We ran r2SCAN+rVV10 on VSe2 (Pa-3) and found that its volume is 20.1 Å³/atom. When NaSbO3 (Pm-3m) is calculated with r2SCANh, the magnetic moment per atom is 0.00 μ_B/atom. When Hf3WN6 (P1, No. 1) is calculated with DFT-r2SCAN, the volume is 12.3 Å³/atom. We ran DFT-r2SCAN on Ge2MoO7 (C2) and found that its magnetic moment per atom is 0.00 μ_B/atom. We ran diffusion Monte Carlo on cohesion (with LDA's fixed nodes, against r2SCAN+rVV10) on α-TeO2 and found that its ΔE_coh (DMC − DFT) is -0.34 eV atom⁻¹. We ran r2SCAN+rVV10 on antiperovskite Ca3BiN (Pm-3m, No. 221) and found that its magnetic moment per atom is 0.00 μ_B/atom. We ran DFT-r2SCAN on Y5N4 (P-3m1, No. 164) and found that its E_form is -1.73 eV atom⁻¹. We ran DFT-r2SCAN on CaGa5Si3 (C2/m, No. 12) (no spin) and found that its volume is 20.2 Å³/atom. We ran DFT-r2SCAN on LiTi(CN2)2 (Pbcn, No. 60) and found that its E_form is -0.64 eV atom⁻¹. When Ruddlesden-Popper Ba2ZrO4 is calculated with diffusion Monte Carlo on cohesion (with LDA's fixed nodes), the DMC cohesive energy is 6.39 eV atom⁻¹. We ran r2SCAN+rVV10 on Hf2Ni3As3 (Pnma) (no spin) and found that its E_form is -0.73 eV atom⁻¹. We ran DFT-r2SCAN on Mn4Rh2GaSi (P-4m2, No. 115) and found that its bulk elastic modulus is 141 GPa. We ran r2SCAN+rVV10 on Sn2MoTe5 (P-1) and found that its E_form is -0.24 eV atom⁻¹. When Fe2V2O7 (Fdd2, No. 43) is calculated with r2SCAN+U, the largest altermagnetic splitting between spin-up and spin-down bands is 0.53 eV, the average altermagnetic (AM) splitting of opposite-spin bands is 0.095 eV and the energy by which the lowest altermagnetic ordering is favored over its best non-AM competitor is 1.1 meV per magnetic atom. When Na8GeO3N2 (P1, No. 1) is calculated with DFT-r2SCAN, the magnetic moment per atom is 0.00 μ_B/atom. We ran DFT-r2SCAN on Y2Ti2O7 (C2/m, No. 12) and found that its elastic shear modulus is 38 GPa and its Young modulus is 104 GPa.